Simulation summary

r²SCAN predicts that B at the Σ13 (431)[-111] symmetric tilt grain boundary in bcc Mo (interstitial, 3.95 solute atoms per nm²) (remark: the solute changed the boundary's structure) has a closest B-Mo approach of 2.27 Å, a shortest B-B contact of 2.73 Å, a q_Bader(B solute) of -0.88 e and a change in grain boundary normal expansion with respect to the clean boundary of 0.16 Å.